Compound, Space group, System, Theory, Remark, Result
Ge3H12AlN, R3m, -, rVV10, -, formation energy 0.1 eV atom⁻¹
CuPdLa2Si4, Amm2, -, MN12-SX, -, DOS near E_F (about ±0.2 eV) 0.214 states/eV per atom
SnSi5, R32, -, GAM, -, V/N 22 Å³ per atom
In2ZrBr6, R-3, -, DFT (LDA), doubtful, hole conductivity effective mass (directional harmonic mean) 1.020 m_e
W2P3, C2/m, -, RPA@r2SCAN, -, formation energy -0.4 eV atom⁻¹
Mg3CdBe3S7, R3m, -, PET-OMAD-S (machine-learned potential), -, modulus of rigidity (Hill average) 24.36 GPa; Young's modulus (Voigt–Reuss–Hill average) 65.17 GPa; c11 99.83 GPa; c12 45.13 GPa; c13 42.77 GPa; c33 148.6 GPa
ordered Co2Ge0.5Si0.5, P4/mmm, -, PET-OMat-S (machine-learned potential), -, formation energy -0.1 eV atom⁻¹
Pb4SSe2Te, Imma, "62% unlike-species pairs, Imma ordering", WC, doubtful: it includes the strain energy of another functional's geometry, total energy with respect to the P2/m-ordered phase 15.43 meV/atom
AuSbO2, R-3m, -, MS1, doubtful: the gap is so narrow that the bands may be crossed or inverted, theoretical E_gap 0.1 eV
ScHOSe, Cmc21, -, r2SCAN+D3(BJ), -, formation energy -2.0 eV atom⁻¹
SnMo2ZrSe8, P2/m, P = 4 GPa, vdW-DF-cx, -, DOS near E_F (about ±0.4 eV) 0.440 states/eV per atom
CrNbN2, Cm, -, PBEsol+DMFT, -, largest long-lived d-shell local moment in the paramagnetic state 2.593 Bohr magnetons; largest instantaneous d-electron local moment 2.873 Bohr magnetons